Simulation summary

r2SCAN meta-GGA predicts that cubic GdPd2In [Fm-3m, cubic] has an optical reflectivity R at 450 nm of 25 %, an optical reflectivity R at 550 nm of 40 %, an optical reflectivity R at 633 nm of 60 % and an optical reflectivity R at 650 nm of 66 %.

r2SCAN meta-GGA gives hexagonal SrPdAl9 [P63/mmc, hexagonal] an optical reflectivity R at 450 nm of 72 %, an optical reflectivity R at 550 nm of 68 %, an optical reflectivity R at 633 nm of 69 % and an optical reflectivity R at 650 nm of 69 %.